DFT results

r²SCAN+rVV10 run on ZrWS2Te2 (space group P3m1) finished: cell volume per atom = 23.9 Å3/atom
r²SCAN run on NaSr2AcTe2Se2 (space group P2/m), +3% uniaxial strain along [010], other dimensions held finished: minimum optical phonon frequency ω_min at the Γ point (imaginary modes negative) = 44.25 1/cm, ⟨ε∞⟩ = 5.202, orientationally averaged refractive index in the long-wavelength limit = 2.281
GGA-PBEsol run on In3PAs2 (space group I-4m2) finished: bulk modulus B0 = 59 GPa
GGA-PBEsol run on Au4Al3 (space group I4/mmm) finished: minimum optical phonon frequency ω_min at the Γ point (imaginary modes negative) = 40.58 1/cm